First-principles data

tetragonal NpS$_2$ (neptunium sulfide) [P4/nmm] was studied in PBEsol+SOC, where its DOS within ~0.2 eV of E$_F$ equals 1.741 states/eV per atom, its highest spin moment of any atom equals 3.084 Bohr magnetons and its maximum magnitude of the site-projected orbital moment equals 2.671 Bohr magnetons.